Calculated properties

We ran r²SCAN+rVV10 on Nd6Zn5 (Immm) and found that its cell volume per atom is 25.9 Å^3/atom.